DFT results

| formula | case | theory | remark | E_vac(with adsorbate) − E_vac(without adsorbate) [eV] |
|---|---|---|---|---|
| amorphous SiO2 with 4.1 OH groups/nm² | intact adsorbed Hf(OEt)4, adsorbed at a surface density of 0.34 × 10¹⁴ per cm² | r²SCAN on r²SCAN+rVV10 geometries | one small patch, and a learned potential made the glass; the surface is metastable, as it has a lower form; at best metastable, as a reacted form is lower | -0.21 |
| bare bixbyite In2O3(111) | reacted TaCl5 (split into Cl4Ta (on In and O) and Cl (on In)), coverage 0.56 per nm² | r²SCAN on r²SCAN+rVV10 geometries | other products may be lower | 0.79 |
| clean a-Al2O3 slab | intact adsorbed GaMe3, adsorbed at a surface density of 0.90 × 10¹⁴ per cm² | r²SCAN on r²SCAN+rVV10 geometries | one small patch, and a learned potential made the glass; partly dissociated, with a bond stretched by over 18%; at best metastable, as a reacted form is lower | -0.69 |
| amorphous HfO2 surface with F at an areal density of 6.7 atoms/nm² | intact adsorbed AlMe2Cl, adsorbed at a surface density of 0.84 × 10¹⁴ per cm² | r²SCAN on r²SCAN+rVV10 geometries | one small patch, and a learned potential made the glass; the surface is metastable, as it has a lower form | 0.22 |
| Cl-terminated Si0.5Ge0.5(100)-(2×1) (one Cl per dimer atom) | reacted C2H4 (inserted into a surface Ge-Si bond), adsorbed at a surface density of 0.82 × 10¹⁴ per cm² | r²SCAN on r²SCAN+rVV10 geometries | one random arrangement of the alloy; other products may be lower | -0.35 |
| bare MgO(100) | intact adsorbed HfCp(NMe2)3, coverage 0.71 per nm² | r²SCAN on r²SCAN+rVV10 geometries | - | -0.57 |
| β-Si3N4(0001) (6.0 NH2/nm², 6.0 NH/nm²) | adsorbed product of the step N-H* + VO(OiPr)3 → N-VO(OiPr)2* + iPrOH, adsorbed at a surface density of 0.67 × 10¹⁴ per cm² | r²SCAN on r²SCAN+rVV10 geometries | the product may have lower forms | 0.24 |
| F/AlN(0001) at θ = 0.75 F per surface Al | intact adsorbed SiH2Cl2, adsorbed at a surface density of 1.00 × 10¹⁴ per cm² | r²SCAN on r²SCAN+rVV10 geometries | the slab has an unscreened polarization field; at best metastable, as a reacted form is lower; a bond of the surface opens | 0.26 |
| hydroxylated monoclinic ZrO2(-111) surface (4.5 bridging OH/nm²) | intact adsorbed GaEt3, adsorbed at a surface density of 0.75 × 10¹⁴ per cm² | r²SCAN on r²SCAN+rVV10 geometries | a bond of the surface opens | 0.31 |
| pristine (101) facet of anatase TiO2 | reacted SiH2Cl2 (split into ClH2Si (on O and Ti) and Cl (on Ti)), adsorbed at a surface density of 0.86 × 10¹⁴ per cm² | r²SCAN on r²SCAN+rVV10 geometries | other products may be lower | 0.21 |
| bare Si(111) reconstructed 2×2 with adatoms and rest atoms | intact adsorbed aniline, adsorbed at a surface density of 0.65 × 10¹⁴ per cm² | r²SCAN on r²SCAN+rVV10 geometries | the real surface's full reconstruction is left out | -0.34 |